Calculated properties

orthorhombic PdTiGeSi in Pmn2_1, no. 31 was studied in HSE06, where its elastic Debye temperature θD equals 396.6 K.
Within PET-OMat-S (machine-learned potential), Heusler InPd2Hf is found to have a lowest zone-center optical phonon frequency (negative if imaginary) of 71.84 cm-1.
Within PBEsol, orthorhombic Ga2AlMo3Sb3 in Fmm2, no. 42 is found to have a computed energy gap of 0.00 eV.
Within PBEsol, monoclinic Al3BNP3 in Cm, no. 8 (under 2 GPa pressure) (remark: doubtful: the gap is so narrow that the bands may be crossed or inverted) is found to have a computed minimum direct energy gap of 0.094 eV.
Within r²SCAN+SOC, trigonal Nb2Ta2CN in P3m1, no. 156 (biaxial ε∥ = -2%, (11-20) plane) is found to have a V/N of 13.4 Å³ per atom.
tetragonal Pd3Sc2Ca in P4/mmm, no. 123 was studied in HSE06, where its electronic DOS in a window of about ±0.2 eV centered on the Fermi energy equals 0.490 states/eV per atom.
orthorhombic CoMn in Pmma, no. 51 (biaxial ε∥ = +1%, (001) plane) was studied in mBEEF, where its electronic DOS in a window of about ±0.2 eV centered on the Fermi energy equals 0.805 states/eV per atom, its mean magnitude of the group velocity on the Fermi surface equals 3.241 10⁵ m/s, its strain energy Es equals 3.428 meV per atom and its half-trace of the in-plane stress tensor (compression negative) equals 5.855 GPa.
Within LDA, tetragonal SnCs2Cl4IBr in I4mm, no. 107 is found to have a V/N of 30.7 Å³ per atom.
CaIrO3-type MgGeO3 ((100)-plane biaxial strain: +1%, cell clamped out of plane) was studied in r2SCAN, where its lowest zone-center optical phonon frequency (negative if imaginary) equals 105.2 cm-1, its direction-averaged optical dielectric constant equals 3.669 and its orientationally averaged refractive index in the long-wavelength limit equals 1.915. When unstrained MgGeO3 (phase not stated) is measured, the refractive index is 1.755 (at 589 nm, middle principal value).
orthorhombic HfCdAu2Se2Te2 in Fmm2, no. 42 was studied in MACE-MPA-0 (machine-learned potential), where its formation energy per atom equals -0.36 eV atom⁻¹.
Within r²SCAN+D3(BJ), monoclinic TiZrTe4 in P2/m, no. 10 (uniaxial [001] strain of -3%, laterally clamped) is found to have a strain energy Es of 7.319 meV per atom and a uniaxial stress (tension positive) of -2.772 GPa.
Within HSE06, AgAl4 in R-3m (-2% uniaxial strain along [11-20]) (remark: without LO-TO splitting) is found to have a highest-frequency Γ mode without LO–TO splitting of 323 cm-1.
tetragonal InScY2N4 in P4/mmm, no. 123 (biaxial ε∥ = -1%, (001) plane) was studied in BEEF-vdW, where its strain energy Es equals 3.008 meV per atom and its half-trace of the in-plane stress tensor (compression negative) equals -3.457 GPa.
monoclinic Al3GaAs3Sb in Cm, no. 8 (biaxial ε∥ = -1.5%, (100) plane) was studied in r2SCAN, where its strain energy Es equals 5.601 meV per atom and its half-trace of the in-plane stress tensor (compression negative) equals -2.515 GPa.
ScGe2SbSeS4 in Cm was studied in PBEsol, where its formation energy per atom equals -0.70 eV atom⁻¹.
Within r²SCAN+D4, MgCdZnO3 in P-3m1 is found to have a computed minimum direct energy gap of 1.742 eV.